Zr2Ti2N3 (C2/m)
functional: GGA-PBEsol
E_f: -1.8 eV atom⁻¹

Pb4SnSe4Te (R-3m)
functional: r²SCAN
E_f: -0.6 eV atom⁻¹

CuSiAsS (R3m)
functional: GGA-PBEsol
E_f: -0.3 eV atom⁻¹

MgTi4N5 (Immm)
functional: GGA-PBEsol
E_f: -1.7 eV atom⁻¹

Sc2S3 (discandium trisulfide) (C2/c)
functional: r²SCAN+D3(BJ)
E_f: -2.3 eV atom⁻¹
measured: Sc2S3 (Fddd): formation enthalpy = -1171.5 kJ/mol (298 K)

ordered In0.6Ga0.4As0.2Sb0.8 (Imm2)
functional: HSE
remark: doubtful: it includes the strain energy of another functional's geometry
E_f: -0.2 eV atom⁻¹

Y2Sc2Ge2N (I4/mmm)
functional: HSE
remark: doubtful: it includes the strain energy of another functional's geometry
E_f: -1.3 eV atom⁻¹

La2Cu2Ga (P4/mbm)
functional: HSE
remark: doubtful: it includes the strain energy of another functional's geometry
E_f: -0.3 eV atom⁻¹

Mn2Ga2Si (P-3m1)
functional: r²SCAN+rVV10
E_f: -0.2 eV atom⁻¹

ordered K2PtTe0.5Se1.5 (Cm)
functional: PET-OMAD-S (machine-learned potential)
E_f: -0.9 eV atom⁻¹

Ru3Ge (P63/mmc)
functional: HSE
E_f: 0.1 eV atom⁻¹

Cs3RbK2Sb2 (P3m1)
functional: HSE
remark: doubtful: it includes the strain energy of another functional's geometry
E_f: -0.4 eV atom⁻¹